Simulation summary

With HSE06//r2SCAN+rVV10, we obtain for GaN(10-10) terminated with one F per top Ga and one H per top N, after adsorption of 6.1 HF per nm² (0.99 nm² supercell) (remark: a rebuilt layer, which a real surface needn't reach) a HOMO level of the slab's upper half relative to vacuum of -9.43 eV and a CBM of the slab's upper half vs. vacuum of -5.50 eV.
With r2SCAN+rVV10, we obtain for H-terminated 4H-SiC(000-1) (one H per top C) with 9.2 H per nm² replaced by I (0.98 nm² supercell) (remark: on the hexagonally stacked one of this polytype's two terraces; this coverage is unstable against its neighbours, or a lower structure was missed; this method missed its lab check on level shifts) a HOMO level of the slab's upper half relative to vacuum of -3.91 eV and a CBM of the slab's upper half vs. vacuum of -3.02 eV.
With r2SCAN+rVV10, we obtain for initially clean monoclinic WO3(001) with 0.9 O per nm² each replaced by 2 F (1.08 nm² supercell) a HOMO level of the slab's upper half relative to vacuum of -8.52 eV and a CBM of the slab's upper half vs. vacuum of -6.94 eV.
With HSE06//r2SCAN+rVV10, we obtain for HBr-covered Cu2O(111) (7.3 HBr/nm², initially bare) (1.24 nm² supercell) (remark: a rebuilt layer, which a real surface needn't reach) a HOMO level of the slab's upper half relative to vacuum of -6.17 eV and a CBM of the slab's upper half vs. vacuum of -3.62 eV.
Calculations on (111)-oriented bixbyite Y2O3 hydroxylated to 3.1 bridging OH per nm² and then covered with 2.1 adsorbed HCl per nm² (1.94 nm² supercell) with HSE06//r2SCAN+rVV10 (remark: a rebuilt layer, which a real surface needn't reach) yield a HOMO level of the slab's upper half relative to vacuum of -6.12 eV and a CBM of the slab's upper half vs. vacuum of -1.21 eV.
With HSE06//r2SCAN+rVV10, we obtain for a rearranged form of hydroxylated tetragonal SrTiO3(001), SrO-ended, with OH that bridge two Sr and lattice OH, after replacing 5.0 OH per nm² by Br (1.21 nm² cell) (remark: a rebuilt layer, which a real surface needn't reach) a HOMO level of the slab's upper half relative to vacuum of -7.54 eV and a CBM of the slab's upper half vs. vacuum of -4.05 eV.
Calculations on hexagonal La2O3(0001), originally bare, after O-to-F substitution of 0.8 O per nm² at 2 F per replaced O (1.20 nm² supercell) with r2SCAN+rVV10 yield a HOMO level of the slab's upper half relative to vacuum of -5.71 eV and a CBM of the slab's upper half vs. vacuum of -1.41 eV.
Calculations on originally adsorbate-free Si(100) with buckled dimer rows in p(2×2) order, with 1.7 N nm⁻² added by adsorption (1.18 nm² supercell) with r2SCAN+rVV10 (remark: a rebuilt layer, which a real surface needn't reach; this method missed its lab check on level shifts) yield a HOMO level of the slab's upper half relative to vacuum of -5.17 eV and a CBM of the slab's upper half vs. vacuum of -4.46 eV.
With HSE06//r2SCAN+rVV10, we obtain for Ge(111), with one H on each top Ge atom, after adsorbing 2.4 O per nm² (1.25 nm² cell) (remark: r2SCAN+rVV10 missed its lab check on level shifts) a HOMO level of the slab's upper half relative to vacuum of -4.90 eV and a CBM of the slab's upper half vs. vacuum of -3.76 eV.
Calculations on GaAs(110) + 5.9 Br/nm² (adsorbed on the bare surface) (1.35 nm² supercell) with r2SCAN+rVV10 (remark: a rebuilt layer, which a real surface needn't reach; this method missed its lab check on level shifts) yield a HOMO level of the slab's upper half relative to vacuum of -6.34 eV and a CBM of the slab's upper half vs. vacuum of -4.79 eV.
Calculations on initially clean rutile GeO2(110) with 8.4 adsorbed HBr molecules per nm² (1.07 nm² supercell) with HSE06//r2SCAN+rVV10 (remark: a rebuilt layer, which a real surface needn't reach; sensitive to the slab's thickness) yield a HOMO level of the slab's upper half relative to vacuum of -7.75 eV and a CBM of the slab's upper half vs. vacuum of -3.56 eV.
Calculations on initially bare α-Al2O3(1-102), after adsorbing 0.8 HF per nm² (1.22 nm² cell) with HSE06//r2SCAN+rVV10 yield a HOMO level of the slab's upper half relative to vacuum of -7.59 eV and a CBM of the slab's upper half vs. vacuum of -1.69 eV.
Calculations on initially pristine α-MoO3(010) after substitution of 2 Cl for each of 0.8 O atoms per nm² (1.29 nm² supercell) with HSE06//r2SCAN+rVV10 (remark: a rebuilt layer, which a real surface needn't reach; the slab may be too thin) yield a HOMO level of the slab's upper half relative to vacuum of -9.36 eV and a CBM of the slab's upper half vs. vacuum of -5.99 eV.
Calculations on initially bare Si0.5Ge0.5(100), with buckled dimers (p(2×2)), after adsorbing 6.5 H per nm² (1.23 nm² cell) with HSE06//r2SCAN+rVV10 (remark: one random arrangement of the alloy; r2SCAN+rVV10 missed its lab check on level shifts) yield a HOMO level of the slab's upper half relative to vacuum of -5.25 eV and a CBM of the slab's upper half vs. vacuum of -3.40 eV.
With HSE06//r2SCAN+rVV10, we obtain for β-Si3N4(0001) with 6.0 OH and 6.0 NH per nm², after adsorbing 5.3 HCl per nm² (1.50 nm² supercell) (remark: a rebuilt layer, which a real surface needn't reach; the starting surface has a lower form) a HOMO level of the slab's upper half relative to vacuum of -7.79 eV and a CBM of the slab's upper half vs. vacuum of -1.59 eV.